Simulation summary

formula, symmetry, functional, result
F8 Na2 Pb1 Zn1, Cmmm, r²SCAN, enthalpy of formation -2.53 eV/atom
Br6 Cd1 Cr1 Cs2, I4/mmm, r2SCAN+U+rVV10 shifted to the HSE06 gap, calculated onset–gap separation (E_onset − E_gap) 0.26 eV; photon energy at which the direct absorption coefficient reaches 10 μm⁻¹ 2.43 eV; theoretical maximum power conversion efficiency of a 0.5 μm thick solar cell from direct absorption 18.3 %
Ga1 Te3 Y1, Ama2, HSE06, calculated lowest direct bandgap 1.16 eV; calculated fundamental gap including spin–orbit effects 0.83 eV; calculated SOC-corrected minimum direct gap 0.93 eV
P1 Sc6 Se3 Si2, C2/m, r²SCAN, imaginary part of the dielectric constant due to interband transitions at 3 eV 9.6; imaginary part of the dielectric constant due to interband transitions at 5 eV 8.1
Na2 Ni2 Pa1 S4, C2/m, r²SCAN, "effective mass of holes at 6° to the a-axis 2.0 m0; m*h,b 2.1 m0; m* of holes at 6° from the normal to (001) 12 m0"
Mg1 Pt1 Si1, Pnma, r²SCAN, reflectivity at 450 nm 40 %; reflectivity at 550 nm 56 %; reflectivity at 633 nm 62 %; reflectivity at 650 nm 61 %
In5 Rh1 Sc6, Cmmm, r²SCAN, occupation n_3d per Sc atom 1.9; centroid of the occupied Sc 3d PDOS (EF = 0) -1.97 eV; occupation n_4d per Rh atom 8.4; centroid of the occupied Rh 4d PDOS (EF = 0) -2.73 eV; occupation n_5s per In atom 1.2; centroid of the occupied In 5s PDOS (EF = 0) -6.30 eV
Ti6CrIr5, Cmmm, r²SCAN, reflectivity at 450 nm 53 %; reflectivity at 550 nm 59 %; reflectivity at 633 nm 59 %; reflectivity at 650 nm 58 %
C19H16N2O2S, P-1, r2SCAN+rVV10, occupation n_2p per C atom 2.7; DOS-weighted average of E − E_VBM over occupied C 2p states -5.78 eV; occupation n_1s per H atom 0.7; DOS-weighted average of E − E_VBM over occupied H 1s states -6.40 eV; occupation n_2p per O atom 4.3; DOS-weighted average of E − E_VBM over occupied O 2p states -5.17 eV
Al1 Ca2 Pt3 Si4, P4̄m2, r²SCAN, occupation n_5d per Pt atom 9.0; centroid of the occupied Pt 5d PDOS (EF = 0) -4.37 eV; occupation n_3p per Al atom 2.3; centroid of the occupied Al 3p PDOS (EF = 0) -4.51 eV; occupation n_3p per Si atom 3.1; centroid of the occupied Si 3p PDOS (EF = 0) -3.82 eV
Al2 Pt2 Sr3, Pbcm, r²SCAN, average Bader volume per Sr atom 20.8 Å3; average Bader volume per Pt atom 37.6 Å3; average Bader volume per Al atom 21.9 Å3
Y3RhPt2ZnIn2, Amm2, r²SCAN, average Bader volume per Y atom 15.2 Å3; average Bader volume per Rh atom 22.7 Å3; average Bader volume per Pt atom 28.9 Å3; average Bader volume per Zn atom 16.9 Å3; average Bader volume per In atom 22.0 Å3
Al9 Ca1 Fe1, P6₃/mmc, r²SCAN, bulk modulus B 80 GPa
Cu1 O4 Pt1 Rb2, Amm2, r²SCAN, mean atomic volume 20.7 A^3/atom
MnFe2AlC, C2/m, r²SCAN, ⟨q_Bader⟩(Mn) 0.36 e; ⟨q_Bader⟩(Fe) 0.16 e; ⟨q_Bader⟩(Al) 0.85 e; ⟨q_Bader⟩(C) -1.52 e
Ag2 Au1 Sn1 Te4, I4̄2m, r2SCAN+rVV10, bulk modulus B 51 GPa
Al6 Ga2 Mg1, C2/m, r²SCAN, wavelength of the reflectance dip 720 nm; dip reflectivity R_dip 85 %
VMoIr6, P-6m2, r²SCAN, average Bader volume per V atom 8.5 Å3; average Bader volume per Mo atom 11.3 Å3; average Bader volume per Ir atom 15.5 Å3
O7 P2 Sb1, P2₁/c, r²SCAN, net magnetic moment μ 0.00 μB/atom
Ca1 Ga2 Zn1, Cmcm, r²SCAN, magnitude of the Zn quadrupole coupling constant 2.27 MHz; frequency of the uppermost Zn NQR line 0.666 MHz; EFG Vzz (Ga) 2.40 ×10²¹ V/m²; (Vxx − Vyy)/Vzz at the Ga site 0.93; magnitude of the Ga quadrupole coupling constant 9.91 MHz; frequency of the uppermost Ga NQR line 5.62 MHz
Ag1 Sr1 Zn2, Pmn2₁, r²SCAN, enthalpy of formation -0.22 eV/atom
Ge1 K1 O5 U1, C2/c, r2SCAN+U, average Bader volume per K atom 19.1 Å3; average Bader volume per U atom 15.6 Å3; average Bader volume per Ge atom 8.3 Å3; average Bader volume per O atom 16.9 Å3
cubic ScF₃, -, r2SCAN + SOC, conduction-band spin-splitting constant α 0.00 eV Å
LaSc3Al8, P3m1, r²SCAN, ρλ along the worst axis 18.4 ×10⁻¹⁶ Ω m²
Fe1 Ir1 Pt6, I4/mmm, r²SCAN, nearest-neighbour Fe–Pt distance 2.70 angstrom; nearest-neighbour Ir–Pt distance 2.70 angstrom; Pt–Pt nearest-neighbor distance 2.74 angstrom
O4 W1 Zn1, P2₁/c, r²SCAN, average Bader volume per Zn atom 9.0 Å3; average Bader volume per W atom 8.6 Å3; average Bader volume per O atom 12.3 Å3
B3 F12 Fe1, P6₃/m, r2SCAN+U+rVV10, net magnetic moment μ 0.00 μB/atom
NbAsSe5, P21/m, r2SCAN+rVV10, Se–Se nearest-neighbor distance 2.35 angstrom; nearest-neighbour As–Se distance 2.49 angstrom; nearest-neighbour Nb–Se distance 2.64 angstrom
Br1 K1 O2 S1, Pmmn, r2SCAN+rVV10, EFG Vzz (O) -9.38 ×10²¹ V/m²; (Vxx − Vyy)/Vzz at the O site 0.66; magnitude of the O quadrupole coupling constant 5.81 MHz; frequency of the uppermost O NQR line 1.63 MHz
Al1 Ga6 Y2, P3̄m1, r²SCAN, average Bader volume per Y atom 16.5 Å3; average Bader volume per Ga atom 20.9 Å3; average Bader volume per Al atom 11.1 Å3
I8 Na2 Tc1, C2/m, r2SCAN+rVV10, effective mass mn* for electrons 16° away from the a axis 6.7 m0; electron effective mass me* along the b direction 24 m0; me* at 16° from the ab-plane normal 27 m0
Co3 Zr7, P6₃mc, r²SCAN, nearest-neighbour Zr–Co distance 2.53 angstrom